First-principles data

Pt(111)/wz-AlN(0001)/Pt(111) heterostructure under short-circuit conditions, 8 cation planes thick, fcc Pt strained to fit the film, abrupt single-domain model, with 1 N added for each outermost cation at its top interface, polarized away from the top interface; LDA on r²SCAN+rVV10 geometries (remark: not checked against measurements; an electrode reconstructed; an electrode reconstructed in the reference capacitor; includes any change in the interface's reconstruction); formation energy with respect to the stoichiometric interface and N2 at 0 K, without corrections 1.18 eV per N added